With DFT-r2SCAN, we obtain for GaN (P63mc) (wurtzite structure, under a constant hydrostatic pressure of 4 GPa, in tension along [2-1-10], other stresses relaxed, stress and strain counted from the hydrostatic state) a minimum eigenvalue of the acoustic tensor at 20% tensile strain of 27.3 GPa.
With harmonic transition-state theory on r2SCAN+rVV10//rev-vdW-DF2, we obtain for Al(CH<sub>3</sub>)<sub>2</sub>Cl* ⟶ Al(CH<sub>3</sub>)<sub>2</sub>* + Cl* at the Al-terminated (110) facet of γ-phase TiAl (remark: the same calculation in rev-vdW-DF2 missed its lab check on barriers; the slab's lower magnetic state isn't used) a log10(k<sub>1</sub>/s⁻¹), forward step, T = 200 °C of 9.0, a log10(k<sub>1</sub>/s⁻¹), forward step, T = 300 °C of 10.0, a log10(k<sub>1</sub>/s⁻¹), forward step, T = 400 °C of 10.8 and a log10 of the reaction probability per gas-surface collision at 300 °C of 0.0.
Calculations on P-doped 3C-SiC (F-43m) with 3.7% of the C sites substituted (1.8×10²¹ cm⁻³) (periodic array of neutral dopants, at the undoped r2SCAN lattice, no spin-orbit coupling) with LAK on r2SCAN geometries (remark: the same calculation in HSE06 missed its lab check) yield an E<sub>F</sub> − E<sub>V</sub> of 2.605 eV, an electron effective mass from the plasma frequency of 0.389 m0 and an ω<sub>p</sub> (unscreened) of 2.52 eV.
With ωB97M-V/C-PCM//B3LYP-D4 with no outer waters and a literature proton hydration energy, we obtain for the conversion of [Cd(OH)<sub>2</sub>(H<sub>2</sub>O)<sub>3</sub>] to [Cd(OH)<sub>3</sub>(H<sub>2</sub>O)]⁻ in water by H⁺ dissociation coupled with H<sub>2</sub>O elimination (remark: the same calculation in ωB97M-V/SMD missed its lab check) a pKa (25 °C) of 14.4.
With HSE06 on r2SCAN geometries, we obtain for a Ga atom (bonded to 5 O at 1.84 to 2.11 Å) in non-crystalline InGaZnO<sub>4</sub> formed by cooling at 270 kelvin per picosecond (defect-free, quenched sample 6) (remark: such values missed their lab check; a learned potential made the glass; the sign means little, as η is near 1) a NQCC C_Q for Ga-71 of 15.9 MHz.
With r2SCAN+rVV10, we obtain for the reaction O-H* + MoCl5 → O-MoCl4* + HCl at a full inhibitor layer of (3-aminopropyl)triethoxysilane (bound by APTES + H* → SiC7H18NO2* + C2H6O; 1.4 per nm²), less one molecule per cell, on amorphous SiO<sub>2</sub> surface with an OH density of 4.1 nm⁻² (1.45 nm² cell) (remark: an unconfirmed saddle; one patch of a glass that a learned potential made; the slab has a lower form) a reacting H-Cl distance at the transition state of 1.47 Å, a reacting Mo-O distance at the transition state of 1.97 Å, a reacting O-H distance at the transition state of 1.30 Å and a reacting Mo-Cl distance at the transition state of 2.78 Å.
With transition-state theory on PBE0-D3(BJ), we obtain for the gas-phase reaction Si(NMe2)4 + NH3 → Si(NH2)(NMe2)3 + HNMe2 (remark: not checked against measurements; the barrier from the reactants' complex may be much higher) a log10(k<sub>obs</sub>/s⁻¹) under pseudo-first-order conditions, 100 Pa co-reactant, 200 °C of -14.2, a log10(k<sub>obs</sub>/s⁻¹) under pseudo-first-order conditions, 100 Pa co-reactant, 300 °C of -11.3 and a log10(k<sub>obs</sub>/s⁻¹) under pseudo-first-order conditions, 100 Pa co-reactant, 400 °C of -9.3.
With DFT-r2SCAN, we obtain for copper in place of an tungsten atom in amorphous W<sub>39</sub>Si<sub>23</sub>N<sub>38</sub> (mean over sites) (remark: not checked against measurements; a learned potential made the glass; sites were chosen for an easy hop of the host's atom) a migration energy for exchange with a neighbouring W vacancy of 0.91 eV.
With CCSD(T)//ωB97X-D3(BJ), we obtain for the gas-phase dissociative electron attachment e⁻ + PH2(NHMe) → PH(NHMe)⁻ + H (remark: not checked against measurements) an E<sub>th</sub> (thermochemical, 0 K) of 2.51 eV.
Calculations on the reaction Si-N + NH3 → Si-NH2 + H-N of one molecule with one Si-N bond in silicon-rich hydrogenated amorphous silicon nitride (SiN:H) with 13% H (modelled as Si52N56H16) (at one 1.75 Å bond picked as typical, with the attacked Si bonded to 4 N, and the leaving N to 3 Si at angles of 118° and 127° to the bond, at the transition state) with r2SCAN+rVV10 (remark: the glass is a bond-switching model; the attacked bond doesn't fully break; a higher saddle may lie on the way) yield a q<sub>Bader</sub>(attacked Si) of 3.05 e, a Bader charge of the leaving nitrogen of -2.12 e, a q<sub>Bader</sub>(N of the molecule) of -1.46 e and a Bader effective charge of the H atom that undergoes transfer of 0.50 e.
With transition-state theory on ωB97M-V//r2SCAN+rVV10, we obtain for the reaction Si-H* + Hf(NEt2)4 → Si-Hf(NEt2)3* + HNEt2 (ligand exchange on a hydrogen-ended surface) on H-passivated Si(100)-(2×1), each dimer atom bonded to one H (1.18 nm² cell) (remark: not checked against measurements; a lower path may exist; crowded by its periodic images) a log k (base 10, s⁻¹) referenced to the adsorbed state, T = 100 °C of 0.6, a log k (base 10, s⁻¹) referenced to the adsorbed state, T = 200 °C of 3.2, a log k (base 10, s⁻¹) referenced to the adsorbed state, T = 300 °C of 4.9 and a log k (base 10, s⁻¹) referenced to the adsorbed state, T = 400 °C of 6.1.
Calculations on gaseous NiOBr⁻ (triplet, anion of: bromooxonickel) with B2GP-PLYP-D3(BJ)//ωB97X-D3(BJ) (remark: the singlet is spin-contaminated, so the true gap is probably about twice this) yield a S–T gap E<sub>singlet</sub> − E<sub>triplet</sub> (without ZPVE) of 0.39 eV.
Calculations on the attack of HF<sub>2</sub>⁻, accompanied by NH<sub>4</sub>⁺, that cleaves the Ta–O bond of TaO(OH)<sub>2</sub>-OTaO(OH)<sub>2</sub> (a molecular model of Ta<sub>2</sub>O<sub>5</sub>) in water (3 further explicit waters, etchant at 1 mol/L, its parts already together, a path on which the metal first binds the new group) with ωB97M-V/SMD//B3LYP-D4 (remark: this method missed its lab check; no saddle was found, so a constrained structure stands in for it; includes the metal's uptake of water; the metal may hold too few waters; forms with a further bridge, which can be much lower, were left out) yield a ΔE<sub>el</sub>(separated reactants → TS4, Ta–O scission) of -175.4 kJ/mol.
Calculations on the gas-phase dissociative electron attachment e⁻ + CrO2HEt → CrO2H + C2H5⁻ with r2SCAN-D4//ωB97X-D3(BJ) (remark: not checked against measurements; the double hybrid and the other functionals disagree) yield an E<sub>th</sub> (thermochemical, 0 K) of 2.91 eV.
Calculations on SiClCH₃ dissociation into CH₃ and SiCl on the Ni-terminated (100) surface of δ-Ni₂Si (lattice axes b < a < c) with harmonic transition-state theory on RPBE//rev-vdW-DF2 yield a log10(k<sub>1</sub>/s⁻¹), forward step, T = 200 °C of 5.0, a log10(k<sub>1</sub>/s⁻¹), forward step, T = 300 °C of 6.4, a log10(k<sub>1</sub>/s⁻¹), forward step, T = 400 °C of 7.3 and a log10 k<sub>b</sub> (s⁻¹ per site, unit coverages) at 300 °C of 8.3.
With rev-vdW-DF2, we obtain for the cyclic adsorbate cyclo[C(CHCH)CHCHCHCHCH] on a Mo(110) slab a sum of net atomic Bader charges over the adsorbate of -1.74 e, an adsorbate-induced work function change, one adsorbate per 1.12 nm² of -0.78 eV and a highest harmonic wavenumber of the adsorbate of 3087 cm-1.